Calculated properties

aqueous [Cr(C2H3N3)(OH)(H2O)4]²⁺, octahedral, quartet, ligand bound by 1 ring N, protonated at ring N; ligand, in any protonation state: 1,2,4-triazole
functional: B3LYP-D4/C-PCM with no outer waters
highest vibrational wavenumber in the harmonic approximation: 3801 1/cm

uncharged aqueous species [Sn(H3SiO4)(OH)3(H2O)2], distorted octahedral, singlet, ligand bound by 1 O, protonated at O ×3; ligand, in any protonation state: silicate
functional: B3LYP-D4/C-PCM with no outer waters
highest vibrational wavenumber in the harmonic approximation: 3814 1/cm

C2H2O4 in aqueous solution, singlet, protonated at carboxyl O ×2; ligand, in any protonation state: oxalate
functional: B3LYP-D4/C-PCM with no outer waters
highest vibrational wavenumber in the harmonic approximation: 3676 1/cm

aqueous [Zr(OH)4(H2O)2], distorted octahedral, singlet
functional: B3LYP-D4/C-PCM with no outer waters
highest vibrational wavenumber in the harmonic approximation: 3846 1/cm

aqueous [WO2Cl2(H2O)2], distorted octahedral, singlet
functional: B3LYP-D4/C-PCM with no outer waters
highest vibrational wavenumber in the harmonic approximation: 3814 1/cm

uncharged aqueous species [MoO2F(OH)(H2O)2], distorted octahedral structure, 2S + 1 = 1
functional: B3LYP-D4/C-PCM with no outer waters
highest vibrational wavenumber in the harmonic approximation: 3826 1/cm

[Ce(HO2)2(H2O)5]⁺(aq), distorted tricapped trigonal prismatic, doublet, ligand bound by 2 O and 2 OH, protonated at coordinated O ×2; ligand, in any protonation state: peroxide
functional: B3LYP-D4/C-PCM with no outer waters
highest vibrational wavenumber in the harmonic approximation: 3843 1/cm

[Ru(C3H4N2)(OH)(H2O)4]⁺(aq), octahedral, singlet, ligand bound by 1 ring N, protonated at ring N; ligand, in any protonation state: pyrazole
functional: B3LYP-D4/C-PCM with no outer waters
highest vibrational wavenumber in the harmonic approximation: 3816 1/cm

uncharged aqueous species [SiF(OH)3], singlet with a tetrahedral ligand arrangement
functional: B3LYP-D4/C-PCM with no outer waters
highest vibrational wavenumber in the harmonic approximation: 3800 1/cm

[AgCl(OH)]− in water, S = 0 state in a linear coordination environment
functional: B3LYP-D4/C-PCM with no outer waters
highest vibrational wavenumber in the harmonic approximation: 3797 1/cm

[Ru(C3H5O3)(H2O)4]²⁺ in aqueous solution, octahedral, doublet, ligand bound by 1 alcohol OH and 1 carboxyl O, protonated at coordinated alcohol O; ligand, in any protonation state: L-lactate
functional: B3LYP-D4/C-PCM with no outer waters
highest vibrational wavenumber in the harmonic approximation: 3787 1/cm

aqueous [Ga(C2H3N)(H2O)5]³⁺, octahedral, singlet, ligand bound by 1 N; ligand, in any protonation state: acetonitrile
functional: B3LYP-D4/C-PCM with no outer waters
highest vibrational wavenumber in the harmonic approximation: 3780 1/cm

uncharged aqueous species [Ti(C7H4O3)(OH)2(H2O)2], distorted octahedral, singlet, ligand bound by 1 carboxyl O and 1 phenolic O; ligand, in any protonation state: salicylate
functional: B3LYP-D4/C-PCM with no outer waters
highest vibrational wavenumber in the harmonic approximation: 3834 1/cm

[Ru(HO2)(OH)4(H2O)]− in water, octahedral, triplet, ligand bound by 1 O, protonated at O; ligand, in any protonation state: peroxide
functional: B3LYP-D4/C-PCM with no outer waters
highest vibrational wavenumber in the harmonic approximation: 3797 1/cm

[SnF3(OH)2(H2O)]− in water, octahedral, S = 0
functional: B3LYP-D4/C-PCM with no outer waters
highest vibrational wavenumber in the harmonic approximation: 3802 1/cm

[Hg(C3H4N2)(OH)(H2O)]⁺(aq), T-shaped, singlet, ligand bound by 1 ring N, protonated at ring N; ligand, in any protonation state: pyrazole
functional: B3LYP-D4/C-PCM with no outer waters
highest vibrational wavenumber in the harmonic approximation: 3841 1/cm

[TeO(HO2)(OH)4]− in water, octahedral, singlet, ligand bound by 1 O, protonated at O; ligand, in any protonation state: peroxide
functional: B3LYP-D4/C-PCM with no outer waters
highest vibrational wavenumber in the harmonic approximation: 3748 1/cm

[CrF2(OH)2(H2O)2]− in water, octahedral, S = 3/2
functional: B3LYP-D4/C-PCM with no outer waters
highest vibrational wavenumber in the harmonic approximation: 3822 1/cm

[As(C6H4O2)(OH)4]− in water, octahedral, singlet, ligand bound by 2 phenolic O; ligand, in any protonation state: catecholate
functional: B3LYP-D4/C-PCM with no outer waters
highest vibrational wavenumber in the harmonic approximation: 3788 1/cm

aqueous [Ni(C3H2O4)2(H2O)2]²⁻, octahedral, triplet, ligand bound by 4 carboxyl O; ligand, in any protonation state: malonate
functional: B3LYP-D4/C-PCM with no outer waters
highest vibrational wavenumber in the harmonic approximation: 3830 1/cm

[Al(CH3O3S)(H2O)5]²⁺ in aqueous solution, octahedral, singlet, ligand bound by 1 sulfuryl O; ligand, in any protonation state: methanesulfonate
functional: B3LYP-D4/C-PCM with no outer waters
highest vibrational wavenumber in the harmonic approximation: 3803 1/cm

water-solvated anion CHN4⁻, singlet; ligand, in any protonation state: tetrazolate
functional: B3LYP-D4/C-PCM with no outer waters
highest vibrational wavenumber in the harmonic approximation: 3254 1/cm

[Pt(NH3)2(OH)(H2O)]⁺(aq), square-planar configuration, multiplicity 1
functional: B3LYP-D4/C-PCM with no outer waters
highest vibrational wavenumber in the harmonic approximation: 3779 1/cm

[Co(O2)(H2O)5]⁺(aq), octahedral, quintet, ligand bound by 1 O; ligand, in any protonation state: peroxide
functional: B3LYP-D4/C-PCM with no outer waters
remark: a ligand is largely a radical, so the oxidation state is only formal
highest vibrational wavenumber in the harmonic approximation: 3828 1/cm